GGA-PBEsol predicts that a single Bi adatom at an A step (with a square microfacet) of Ag(111) (remark: the same calculation in r2SCAN+rVV10 missed its lab check on metal adatoms) has an adsorption energy at the step foot, relative to the free atom (negative = bound) of -3.676 eV.